First-principles data

Task: estimate the r²SCAN result for AlMnNi₆ in P4/mmm.
Answer: field gradient Vzz (Mn) 0.03 ×10²¹ V/m², field gradient Vzz (Al) -0.12 ×10²¹ V/m², field gradient's asymmetry (Al) 0.00, quadrupole coupling size (Al) 0.413 MHz and highest NQR line (Al) 0.124 MHz

Q: What does r²SCAN give for Mg2Pt3Al9 in Cmcm?
A: The field gradient Vzz (Mg) is 0.36 ×10²¹ V/m², the field gradient's asymmetry (Mg) is 0.40, the quadrupole coupling size (Mg) is 1.73 MHz and the highest NQR line (Mg) is 0.505 MHz.

Q: What does r²SCAN give for Co₃Fe₂Ir₄ in C2/m?
A: The field gradient Vzz (Fe) is -2.75 ×10²¹ V/m² and the field gradient's asymmetry (Fe) is 0.05.

Q: What does r²SCAN give for AlBe₄Fe in F-43m?
A: The field gradient Vzz (Fe) is 0.59 ×10²¹ V/m², the field gradient's asymmetry (Fe) is 0.00, the field gradient Vzz (Be) is -0.11 ×10²¹ V/m², the field gradient's asymmetry (Be) is 0.51, the quadrupole coupling size (Be) is 0.146 MHz and the highest NQR line (Be) is 0.076 MHz.

Task: estimate the r²SCAN result for Bi₂CuNi in P-3m1.
Answer: field gradient Vzz (Ni) -2.08 ×10²¹ V/m², field gradient's asymmetry (Ni) 0.00, quadrupole coupling size (Ni) 8.16 MHz, highest NQR line (Ni) 4.08 MHz, field gradient Vzz (Cu) -4.12 ×10²¹ V/m² and field gradient's asymmetry (Cu) 0.00

Task: estimate the r²SCAN result for Tm2Ni2Al in Immm.
Answer: field gradient Vzz (Ni) 4.91 ×10²¹ V/m², field gradient's asymmetry (Ni) 0.05, quadrupole coupling size (Ni) 19.2 MHz, highest NQR line (Ni) 9.62 MHz, field gradient Vzz (Al) 2.21 ×10²¹ V/m² and field gradient's asymmetry (Al) 0.59

Q: What does r²SCAN give for Sb₂Ta in I4/mcm?
A: The field gradient Vzz (Ta) is -18.0 ×10²¹ V/m², the field gradient's asymmetry (Ta) is 0.00, the quadrupole coupling size (Ta) is 1384 MHz, the highest NQR line (Ta) is 296 MHz, the field gradient Vzz (Sb) is 11.3 ×10²¹ V/m² and the field gradient's asymmetry (Sb) is 0.90.

Q: What does r²SCAN give for Al₇CeCu₂Y₂ in R-3m?
A: The field gradient Vzz (Y) is 0.33 ×10²¹ V/m², the field gradient's asymmetry (Y) is 0.00, the field gradient Vzz (Cu) is -0.56 ×10²¹ V/m², the field gradient's asymmetry (Cu) is 0.00, the quadrupole coupling size (Cu) is 2.96 MHz and the highest NQR line (Cu) is 1.48 MHz.

Task: estimate the r²SCAN result for BeCsF₄Tl in P2₁/m.
Answer: field gradient Vzz (Be) 0.125 ×10²¹ V/m², field gradient's asymmetry (Be) 0.05, quadrupole coupling size (Be) 0.160 MHz and highest NQR line (Be) 0.080 MHz

Task: estimate the r2SCAN+rVV10 result for Y3Se2S2 in C2/m.
Answer: field gradient Vzz (Se) -1.88 ×10²¹ V/m², field gradient's asymmetry (Se) 0.40, field gradient Vzz (S) -1.27 ×10²¹ V/m², field gradient's asymmetry (S) 0.72, quadrupole coupling size (S) 2.13 MHz and highest NQR line (S) 1.15 MHz

Task: estimate the r2SCAN+rVV10 result for Ge5SbTe4 in I4/mmm.
Answer: field gradient Vzz (Sb) -11.6 ×10²¹ V/m², field gradient's asymmetry (Sb) 0.00, quadrupole coupling size (Sb) 153 MHz and highest NQR line (Sb) 45.9 MHz

Q: What does r²SCAN give for Sc2Cr3Si4 in P41212?
A: The field gradient Vzz (Sc) is -1.49 ×10²¹ V/m², the field gradient's asymmetry (Sc) is 0.98, the quadrupole coupling size (Sc) is 7.90 MHz and the highest NQR line (Sc) is 1.52 MHz.